## Fe3CoB4 in Imm2, +1% uniaxial strain along [100], other dimensions held
PBE results
magnetic moment per atom: 0.54 Bohr magnetons per atom